According to PBE0-D3(BJ), gaseous Cu(hfac)2(thf) (hfac: hexafluoroacetylacetonato, thf: tetrahydrofuran) has a shortest Cu-O bond length (center to ligand) of 1.935 Å, a max. Cu-O bond length (central atom to ligand) of 2.302 Å, an intrinsic atomic orbital charge on the central Cu of 1.32 e and a QTAIM atomic charge q(Cu) at the central atom of 1.31 e.
At the ωB97X-D3(BJ) level, gaseous Cu(acac)(CNMe)⁻ (doublet, anion of: (acetylacetonato)(methyl isocyanide)copper) (remark: the ion is at best metastable) shows a shortest central atom–ligand distance d(Cu–O) of 2.075 Å, a max. central atom-ligand distance d(Cu-O) of 2.082 Å, a Cu–C distance (center to ligand) of 1.853 Å, a minimum bond angle θ(C–Cu–O) of 135 °, a largest ∠C–Cu–O of 136 ° and an O–Cu–O angle of 88 °.
According to ωB97X-D3(BJ), gaseous Cu(OAc)2⁻ (singlet, rearranged, anion of: bis(acetato)copper) has a closest Cu-O distance of 1.878 Å.
According to PBE0-D3(BJ), gaseous Cu(hfac)2(NH2Me) (hfac: hexafluoroacetylacetonato) has a shortest Cu-O bond length (center to ligand) of 1.938 Å, a max. Cu-O bond length (central atom to ligand) of 2.183 Å, a Cu-N bond length (central atom to ligand) of 2.016 Å, an intrinsic atomic orbital charge on the central Cu of 1.30 e and a QTAIM atomic charge q(Cu) at the central atom of 1.27 e.
According to PBE0-D3(BJ), gaseous Cu(mmp)2 (mmp: 1-methoxy-2-methyl-2-propoxo) has a shortest Cu-O bond length (center to ligand) of 1.836 Å, a max. Cu-O bond length (central atom to ligand) of 2.032 Å, an intrinsic atomic orbital charge on the central Cu of 1.25 e and a QTAIM atomic charge q(Cu) at the central atom of 1.21 e.
At the ωB97X-D3(BJ) level, gaseous Cu(acac)(PF3)⁻ (doublet, anion of: (acetylacetonato)(trifluorophosphine)copper) shows a shortest central atom–ligand distance d(Cu–O) of 2.038 Å, a max. central atom-ligand distance d(Cu-O) of 2.043 Å, an interatomic distance d(Cu-P) of 2.201 Å, an O–Cu–O angle of 91 °, a minimum bond angle θ(O–Cu–P) of 134 ° and a largest ∠O–Cu–P of 136 °.
According to ωB97X-D3(BJ), gaseous Cu(dmap)2⁻ (singlet, rearranged, anion of: bis(1-dimethylamino-2-propoxo)copper) has a closest Cu-O distance of 1.850 Å and a closest Cu-N distance of 3.054 Å.